Computed values

formula, space group, case, theory, ΔE_f [eV atom⁻¹], experimental value
Cs3Ag2Cd3F12, P1, -, PBE, -2.06, -
orthorhombic ZnBaSiS₄, I222, -, r2SCAN+rVV10, -1.39, -
tetragonal HgRbF₄, I4₁/a, -, r2SCAN, -1.92, -
4H-silver(I) iodide, -, -, r2SCAN+D4, -0.29, AgI (phase not stated): formation enthalpy -61.84 kJ/mol (298 K)
Sc3Si2, Pnma, no spin, PBE, -0.63, -
Cs2CrI4, P21/m, -, r2SCAN+rVV10, -1.23, -
orthorhombic IrK₂H₇, Imm2, -, r2SCAN, -0.41, -
cubic cuprous bromide, Fm3̄m, -, rev-vdW-DF2, -0.12, "CuBr (sphalerite, F-43m): formation enthalpy -104.6 kJ/mol"